TiSnTeS3, sheet, on the lattice of ZrSnTeS3 / HSE06 (remark: doubtful) / work function: 5.89 eV
TaS2 (tantalum disulfide), 2D form / r²SCAN / work function: 5.10 eV
HfZrS2Te2, 2D form, +1% uniaxial strain in its plane, at right angles to a shortest lattice vector / r2SCAN+rVV10 (remark: doubtful) / work function: 5.07 eV
TiTe2, sheet / PBEsol / work function: 4.85 eV
CrS2 (chromium disulfide), 2D form / PBEsol (remark: not the ground state) / work function: 5.71 eV
NiO, sheet, on the lattice of SnO / WC (remark: doubtful) / work function: 4.93 eV
Re2MoS6 (rhenium molybdenum sulfide), 2D form / LDA / work function: 4.32 eV
Mo4Se3Te5, sheet / r2SCAN+rVV10 (remark: doubtful) / work function: 5.19 eV